Computed values

rutile TiO2 with 1 Si for Ti in 8 formula units, (101) film clamped to the lattice of SnO2, space group P1 by GGA-PBEsol (remark: not checked against measurements) => total-energy difference (strained minus stress-free cell) 129.3 meV per formula unit, average biaxial stress (+ tensile, − compressive) 9.1 GPa, in-plane misfit strain from the basal lattice constant (tensile positive) 4.80 %, in-plane strain imposed via lattice parameter c (positive = tensile) 10.23 %
TiO2 (anatase), I41/amd phase under (001) epitaxial strain to match SrVO3 by GGA-PBEsol (remark: not checked against measurements) => total-energy difference (strained minus stress-free cell) 7.0 meV per formula unit, average biaxial stress (+ tensile, − compressive) 3.1 GPa, biaxial misfit strain (+ tensile, − compressive) 1.08 %
NaTaO3 perovskite, (001) film at -3% biaxial strain, space group Pna21 by GGA-PBEsol (remark: not checked against measurements) => total-energy difference (strained minus stress-free cell) 99.6 meV per formula unit, average biaxial stress (+ tensile, − compressive) -9.2 GPa
rutile TiO2 with 2 Sc for Ti and 1 O vacancy in 8 formula units, lowest arrangement found, (101) film clamped to the lattice of MoO2, space group P1 by LDA (remark: not checked against measurements) => total-energy difference (strained minus stress-free cell) 43.5 meV per formula unit, average biaxial stress (+ tensile, − compressive) 6.9 GPa, in-plane misfit strain from the basal lattice constant (tensile positive) 4.75 %, in-plane strain imposed via lattice parameter c (positive = tensile) -8.77 %
SrSnO3 perovskite, (110)-oriented film under -2% biaxial strain, Pnma phase by LDA (remark: not checked against measurements) => total-energy difference (strained minus stress-free cell) 42.4 meV per formula unit, average biaxial stress (+ tensile, − compressive) -5.9 GPa
Hf-substituted rutile TiO2 (1 Hf_Ti per 8-f.u. cell), P-1 phase under (101) epitaxial strain to match RuO2 by LDA (remark: not checked against measurements; for one orientation of the dopants) => total-energy difference (strained minus stress-free cell) 36.0 meV per formula unit, average biaxial stress (+ tensile, − compressive) -8.4 GPa, in-plane misfit strain from the basal lattice constant (tensile positive) -3.41 %, in-plane strain imposed via lattice parameter c (positive = tensile) 4.12 %
rutile TiO2 with 2 Ti replaced by Sc and 1 oxygen vacancy in a supercell of 8 formula units, min-energy config. found, (001) film, 0% biaxial strain, SG Imm2 by LDA (remark: not checked against measurements) => total-energy difference (strained minus stress-free cell) 0.0 meV per formula unit, average biaxial stress (+ tensile, − compressive) 0.0 GPa
Si-substituted rutile TiO2 (1 Si_Ti per 8-f.u. cell), epitaxial (110) film, -2% in-plane biaxial strain, C2/m symmetry by LDA (remark: not checked against measurements; for one orientation of the dopants) => total-energy difference (strained minus stress-free cell) 47.1 meV per formula unit, average biaxial stress (+ tensile, − compressive) -13.1 GPa